Simulation summary

polar orthorhombic (Pca21) Hf0.5Zr0.5O2 with Ba on 6.25% of the cation sites and compensating vacancies on 3.12% of the O sites, clamped to the polar phase's (001) plane at +2% biaxial strain, in its own lowest orientation, one quasi-random Hf15Zr15Ba2O62 cell / r2SCAN+rVV10 / average Bader charge of Ba 1.54 e / average Bader charge of Hf 2.72 e / average Bader charge of Zr 2.67 e / average Bader charge of O -1.35 e
monoclinic Ga₂O₃, Os incorporated on the Ga sublattice, 6-fold O-coordinated Ga site, mean distance 2.00 Å, total magnetic moment 3 μB for q = +2 and 2 μB for q = +1 / HSE06 / trap level Et − Ev (+2/+1) 1.88 eV / trap depth Ec − Et (+2/+1) 2.33 eV
an extra In atom in amorphous Zn2SiO4, charge +1, Fermi level at mid-gap, mean over cells' lowest sites / r2SCAN+rVV10 on r2SCAN geometries (remark: not checked against measurements; a learned potential made the glass) / solution energy relative to bulk In -0.58 eV / dissolution energy with respect to a free In atom -3.23 eV
oxygen interstitial (O_i) in a-In-Ga-Zn-O with In:Ga:Zn = 2:3:1, where the defect of charge 0 is a peroxide species, first O coordinated to Ga at 2.09 Å and In at 2.26 and 2.42 Å, second to In at 2.18 and 2.28 Å / HSE06 (remark: a learned potential made the glass; not checked against measurements, and a related check on crystals missed; one site in one model; includes a lasting rearrangement of the glass) / trap level Et − Ev (0/−2) 1.61 eV
reaction Cu(hfac)2* → Cu(hfac)* + hfac* on Al-terminated θ-CuAl2(001) precovered with 1.6 CH3CH(CH2)CH3 per nm², 1.83 nm² cell, hfac: hexafluoroacetylacetonate / rev-vdW-DF2 (remark: this method missed its lab check on clean surfaces' barriers; the surface itself rearranges; an adsorbed state may be short-lived; it may split as it lands; the layer has a lower arrangement that the search missed; the saddle has no imaginary mode on a rigid slab) / reaction barrier measured from the adsorbed reactant 0.00 eV
a-GaZnO (Ga:Zn = 1:5), O atom (neighbours Zn at 1.95 Å (which has 3 O), Zn at 1.97 Å (4 O), Zn at 2.02 Å (4 O), Zn at 2.02 Å (4 O); 2.99 Å from the defect) at an O vacancy (charge 0; the missing O was bonded to 2 Ga and 1 Zn; nearest metals Ga at 1.5 Å, Ga at 1.5 Å, Zn at 2.1 Å, Zn at 3.0 Å and Zn at 3.4 Å), 1 eV broadening applied, energy calibrant: measured ZnO peak / r2SCAN with a full core hole (remark: such values missed their lab check; a learned potential made the glass) / rising-edge energy at 0.25 Mb in the O K-edge absorption spectrum 531.88 eV / normalized first moment of the O K-edge XAS spectrum over 528–548 eV 538.79 eV / X-ray absorption peak energy Ep (O K edge, 1st of 3 peaks) 534.7 eV / E_peak (O K-edge XAS, 2nd of 3 peaks) 537.2 eV / oxygen K-edge NEXAFS peak position (3rd peak out of 3) 543.2 eV
hydroxylated α-Al₂O₃(0001) (15.3 bridging OH/nm²), C atom (in C10H24N3W; bonded to 3 H and N; one of 2 alike) of the adsorbed product of the step O-H* + W(NtBu)2(NMe2)2 → O-W(NtBu)2(NMe2)* + HNMe2, θ = 0.73 nm⁻² / r2SCAN+rVV10 (remark: the product may have lower forms) / minimum C–H bond length 1.09 angstrom / distance from C to its farthest bonded H neighbor 1.11 angstrom / C–N bond length 1.44 angstrom / height above the topmost non-hydrogen atom of the adsorbate-free surface 3.0 angstrom
monoclinic ordered Sc₀.₁₂₅Al₀.₈₇₅N in Cm, no. 8, Li incorporated on the Sc sublattice, alloy with an ordered atomic arrangement / r2SCAN with HSE06 band edges (remark: the carriers may be the host's own; a charge may not be stable; a further charge may be stable) / upper limit of the stable charge-state range 3 e
O out-diffusion at Al-terminated Al₃Ti(110), 10.0 at./nm² of adsorbed O (7 per simulation cell), weakest-bound atom migrating from the deeper (2.15–5 Å) to the shallower (≤ 2.15 Å) subsurface region, most stable site in each, others as surface spectators / rev-vdW-DF2 (remark: not checked against measurements; the layer reconstructs the surface, and other reconstructions may be lower; not the effective barrier, as the route passes a lower minimum that would trap the atom) / energy of the saddle point relative to the starting site, without zero-point energy 0.15 eV
a-InGaO (In:Ga = 1:2), In atom (neighbours O at 2.07, 2.08, 2.09, 2.10 and 2.59 Å; nearest metal Ga at 3.14 Å; 2.73 Å from the defect) at interstitial H (charge +1; as a hydroxyl; nearest metals Ga at 2.3 Å, Ga at 2.7 Å, In at 2.7 Å, Ga at 2.8 Å and Ga at 2.9 Å) / LAK on r2SCAN geometries (remark: such values missed their lab check, which had only other elements; a learned potential made the glass; includes a lasting rearrangement of the glass; the sign means little, as η is near 1) / ¹¹⁵In quadrupolar coupling constant C_Q -201 MHz / quadrupolar asymmetry parameter ηQ 0.94
H/Si(001)-(2×1) (fully covered apart from the reacting sites), band of the symmetric C-H stretch of CH3 bonded to Si (one mode per cell) at the reacting site after the step SiH3CH3(g) → SiH3* + CH3* (at the two atoms of one dimer (bare Si and bare Si)), 2.4 nm² supercell / r2SCAN+rVV10 (remark: the product may have lower forms) / average bond length for the stretching mode 1.092 angstrom / Cartesian force constant of the bonded pair projected onto the bond axis 30.5 eV/Å²
hydroxylated monoclinic HfO₂(1̄11) with 2.3×10¹⁴ cm⁻² terminal and 2.3×10¹⁴ cm⁻² bridging OH groups, reaction O-Ta(NMe2)4* + H2O → O-Ta(NMe2)3(OH)* + HNMe2 (co-reactant's ligand exchange; following O-H* + Ta(NMe2)5 → O-Ta(NMe2)4* + HNMe2; the grafted Ta is bonded to one O and one OH of the surface), surface cell area 1.31 nm² / rev-vdW-DF2//r2SCAN+rVV10 (remark: not checked against measurements) / adsorption energy prior to reaction, negative for binding -0.91 eV / reaction energy from separated reactants to separated products -1.24 eV / reaction energy at the most stable site found, from separated reactants to separated products -1.45 eV / energy of the adsorbed products relative to the separated reactants, before desorption -0.21 eV
a-GaZnO (Ga:Zn = 5:1), O atom (of a hydroxyl; neighbours Ga at 1.92 Å (which has 4 O), Ga at 2.17 Å (5 O); H at 0.974 Å; 0.97 Å from the defect) at interstitial H (charge -1; as a hydroxyl; nearest metals Ga at 2.5 Å, Ga at 2.8 Å, Ga at 2.8 Å, Ga at 2.8 Å and Zn at 3.2 Å) / HSE06 on r2SCAN geometries (remark: such values missed their lab check; a learned potential made the glass; metals trap two of the electrons) / ¹⁷O quadrupolar coupling constant C_Q 7.41 MHz / quadrupolar asymmetry parameter ηQ 0.72
trigonal Pd₂Al₃ in P3̄m1, no. 164, freestanding [0001]-oriented nanowire, 0.97 nm in diameter,, 24-atom Al₁₄Pd₁₀ repeat unit, axial transport at 300 K / RPBE on rescaled r2SCAN geometries (remark: not checked against measurements) / ballistic electrical conductance for a chemical potential shift of -0.2 eV 6.22 G₀ / ballistic electrical conductance for a chemical potential shift of -0.1 eV 6.59 G₀ / ballistic electrical conductance for a chemical potential shift of +0.1 eV 6.24 G₀ / ballistic electrical conductance for a chemical potential shift of +0.2 eV 6.02 G₀
rhombohedral LaAlO₃, pair made of a missing O atom and Si incorporated on the Al sublattice, lowest formation energy configuration for each q / r2SCAN (remark: rough, as the host's stress is far from linear; the pair may not be bound; the supercell may bias an open shell's anisotropy; not checked against measurements) / dE_f/dε_∥ ((001) biaxial strain, tension positive, charge state +2, EF = E_VBM) 81 meV/% / minimum ∂E_form/∂ε over orientations, uniaxial tension along [100] with lateral relaxation, charge state +2, Fermi level at Ev -5 meV/% / max ∂E_form/∂ε for [100] uniaxial stress, tension positive, maximum taken over orientations, charge state q = +2, εF = VBM 30 meV/%
single Co adatom on Ga-substituted Al(111) (Ga in 1/4 of the top layer) / RPBE (remark: not checked against measurements; the adatom is metastable, as it's lower once it enters or rearranges the surface; functionals disagree on its spin; the added element's arrangement is assumed) / Ed (hopping, easiest direction) 0.365 eV / surface exchange barrier 0.150 eV
reaction CHC* → CH* + C* on Ru/Si-terminated CsCl-type RuSi(110) precovered with 14.4 Si per nm², 0.97 nm² surface supercell / optB88-vdW//rev-vdW-DF2 (remark: not checked against measurements; an adsorbed state may be short-lived; the surface itself rearranges) / reaction energy at infinite separation of the adsorbed species -1.27 eV
gaseous WBr2, name: tungsten dibromide / binary-encounter-Bethe (BEB) theory on G0W0 levels//ωB97X-D3(BJ) (remark: not checked against measurements) / total cross section for ionization by electron impact at 8 eV 0.00229 Å² / total cross section for ionization by electron impact at 10 eV 0.374 Å² / total cross section for ionization by electron impact at 12 eV 1.39 Å² / total cross section for ionization by electron impact at 15 eV 4.22 Å² / total cross section for ionization by electron impact at 20 eV 7.97 Å² / total cross section for ionization by electron impact at 30 eV 12.2 Å²
HCOOH* + F* → HCOO* + HF* over Ru(0001) at an F precoverage of 11.8 per nm², 1.02 nm² surface supercell / harmonic transition-state theory on rev-vdW-DF2 (remark: this method missed its lab check on clean surfaces' barriers; only an estimate, as no saddle converged) / log10 of the forward rate coefficient in s⁻¹ per surface site at 200 °C, for unit coverages of the reactants 1.4 / log10 of the forward rate coefficient in s⁻¹ per surface site at 300 °C, for unit coverages of the reactants 3.4 / log10 of the forward rate coefficient in s⁻¹ per surface site at 400 °C, for unit coverages of the reactants 4.8
SnF₄(001) facet, top Sn atom (originally bonded to 6 F) carrying 3 CF3COO (the surface has 3 F fewer), surface unit cell of 1.65 nm² / r2SCAN+rVV10 (remark: a state may be metastable) / q_Bader(Sn) 2.68 e / total ligand charge from Bader analysis -1.80 e / outward atomic displacement of Sn 1.15 angstrom / minimum Sn-surface bond length 2.14 angstrom / CN of Sn to the surface (remaining bonds, excluding ligands) 4
zinc-blende GaP in F-43m, N on P's site next to a vacancy of Ga, charge -1, spin 1, about C3v symmetry / PBEsol on HSE06 geometries (remark: such values missed their lab check; not corrected for spin contamination) / DSS 727 MHz / magnitude of the spin-spin contribution to the fine-structure parameter E 0.00 MHz
amorphous InGaZnO_x (In/Ga/Zn molar ratio 3/1/1), O atom (bonded to 3 In and 1 Zn; 3.09 Å from the defect) at an O vacancy with one H 2.9 Å away (charge -1; as H on metal; the missing O was bonded to 2 In, 1 Ga and 1 Zn; the metals nearest to the vacant site are Ga at 1.4 Å, In at 2.0 Å, In at 2.2 Å, Zn at 2.4 Å and Ga at 3.2 Å) / r2SCAN (remark: not checked against measurements; a learned potential made the glass; the structure isn't a minimum in HSE06; it may ionize in a larger cell; metals trap two of the electrons, and in HSE06 such forms are almost never as stable as charge +1; without the cell's charged background, about 0.2 eV higher per unit of positive charge; with the core hole its sign may differ) / O 1s BE shift (initial state only) vs. mean O BE of the defect-free film -0.05 eV / change in the atom's initial-state O 1s binding energy on introducing the defect -0.13 eV
pristine anatase TiO₂(101), ordered monolayer of the carboxylic acid C13H23F3O2 (R-COOH → RCOO* + H*, R = 12,12,12-trifluorododecyl, H* on a surface anion), surface density 2.58 molecules per nm², 1 in each cell / optB88-vdW on rev-vdW-DF2 geometries (remark: not checked against measurements) / average reaction energy per adsorbate (uncoated surface and gas as reference, negative = favourable) -2.78 eV
gas-phase proton-transfer reaction Ta(CH₃O)₂Cl₃ + CH₃OH → Ta(CH₃O)₃Cl₂ + HCl / r2SCAN-D4//ωB97X-D3(BJ) (remark: the same calculation in ωB97M-V missed its lab check on activation energies; the saddle lies below the separated products) / activation enthalpy ΔH‡ at 298 K for the singlet pathway from isolated reactants -14.4 kJ/mol
hexagonal GaN in P6₃mc, no. 186, interstitial nickel at an a-type threading edge dislocation (TED), Burgers vector 1/3⟨11-20⟩, line along [0001], glide plane (1-100), core structure: 8 ring, one defect per 10.4 Å of line / HSE06 on r2SCAN geometries (remark: the same calculation in r2SCAN missed its lab check in Si; the clean core has a lower form, which was corrected for; the core shifts or is rebuilt, so it depends on the defects' spacing) / Eb to the dislocation (Eb > 0 attractive), EF − E_VBM = 0.65 eV 3.96 eV / Eb to the dislocation (Eb > 0 attractive), EF − E_VBM = 2.84 eV 5.81 eV
Pca2₁ HfO₂ with Y on 6.25% and W on 3.12% of the cation sites, zero external stress, one special quasi-random Hf₂₉Y₂WO₆₄ cell, domain-wall-free switching with interchange of the spacer and polar layers / r2SCAN+rVV10 (remark: not checked against measurements; another path to the same state is lower) / polarization switching barrier 82.1 meV per formula unit
cyclic surface species cyclo[CH(SiCl₃)CHCHCHCH] on the mixed silicon/titanium-terminated Ti₅Si₃(0001) face / optB88-vdW//rev-vdW-DF2 (remark: the same calculation in rev-vdW-DF2 missed its lab check; the program warned about an electronic state) / binding energy to the surface (negative if bound) -2.18 eV / reaction energy of formation from gaseous HCl, SiH₄, CH₄ and H₂ 1.14 eV
cubic ordered In₀.₂₅Al₀.₇₅As in P4̄3m, no. 215, Ti incorporated on the In sublattice, alloy with an ordered atomic arrangement / HSE06 (remark: this method missed its lab check on levels) / zero-phonon line for hole capture in charge state -1 1.57 eV / E_rel (h⁺ capture at q = -1) 0.14 eV / avg. phonon energy (h⁺ capture at q = -1) 36 meV / S (Huang–Rhys, lower bound) for h⁺ capture at q = -1 3.8 / classical NMP hole-capture barrier (initial charge state -1) 3.75 eV / vertical emission energy for radiative hole capture by the -1 state 1.43 eV
cubic MgO in Fm3̄m, no. 225, Pb incorporated on the Mg sublattice, total magnetic moment 1 μB for q = +1 and 0 μB for q = 0 / HISS (remark: such values missed their lab check) / lattice relaxation energy in charge state +1, starting from the relaxed structure of charge state 0 1.26 eV / dimensionless Huang–Rhys coupling constant S for the defect relaxing in charge state +1 from its charge 0 geometry 15 / effective phonon energy ħΩ in charge state +1, along the +1/0 configuration coordinate 78 meV / lattice relaxation energy in charge state 0, starting from the relaxed structure of charge state +1 1.36 eV / dimensionless Huang–Rhys coupling constant S for the defect relaxing in charge state 0 from its charge +1 geometry 16 / effective phonon energy ħΩ in charge state 0, along the +1/0 configuration coordinate 81 meV
α-cristobalite SiO2(101) with 4.9 single silanols per nm², Y atom (in C12H14Y; bonded to 10 C, and to 2 O of the surface) of the adsorbed product of the step O-H* + Y(MeCp)3 → O-Y(MeCp)2* + MeCpH, coverage 0.61 per nm² / PBEsol ΔSCF on r2SCAN+rVV10 geometries (remark: not checked against measurements; the product may have lower forms; less sure for a transition metal in a compound) / core-level Y 3d5/2 binding-energy shift (relative to Y bonded to 15 C in gaseous Y(MeCp)3) -0.18 eV
a-GaZnO (Ga:Zn = 1:2), Zn atom (neighbours O at 1.93 and 1.97 Å; H at 1.64 Å; nearest metal Zn at 2.78 Å; 1.58 Å from the defect) at an O vacancy holding one H (charge 0; as H on metal; the missing O was bonded to 4 Zn; nearest metals Zn at 1.5 Å, Zn at 1.6 Å, Zn at 1.8 Å, Zn at 2.4 Å and Zn at 3.5 Å) / HSE06 on r2SCAN geometries (remark: a learned potential made the glass; this form is never the stable one in HSE06) / s-channel spin population in the atom's projector augmented-wave sphere -0.005 electrons / spin-up minus spin-down p occupancy of the atom's PAW sphere 0.033 electrons / net spin of d character in the atom's projector augmented-wave sphere 0.015 electrons
layer of (100)-oriented o-Hf₀.₅Zr₀.₅O₂ with an amorphous SiO₂ underlayer, O atom (bonded to 2 Hf at 2.00 to 2.26 Å and 2 Zr at 2.22 to 2.28 Å; 3.2 Å from the defect's centre; 2.4 Å into the orthorhombic Hf0.5Zr0.5O2 from the interface) at an O vacancy with added F (charge +1; 0.4 Å into the orthorhombic Hf0.5Zr0.5O2 from the interface) in a stack / r2SCAN ΔSCF on HSE06 geometries (remark: atoms' shifts narrowly missed their lab check; one small model of the interface; the alloy is an ordered stand-in) / defect-induced shift in the O 1s binding energy of the same atom 0.58 eV